Computed values

According to DFT-PBEsol, ordered AlAs0.4Sb0.6 in R-3m, No. 166 (-2% [0001] uniaxial strain) has a near-Fermi-level density of states (DOS, window half-width ≈ 0.2 eV) of 0.396 states/eV per atom, a strain energy Es of 2.045 meV per atom and a uniaxial normal stress (compression negative) of -1.459 GPa.

According to rev-vdW-DF2, TaVSe4 in P2/m, No. 10 has a near-Fermi-level density of states (DOS, window half-width ≈ 0.2 eV) of 0.500 states/eV per atom, a spin polarisation in the vicinity of the Fermi level of 16.63 % and a maximum site-projected spin moment of 1.110 μ_B.